r2SCAN+rVV10 predicts that In2PdRh in P4/mmm has an E_form of -0.5 eV atom⁻¹.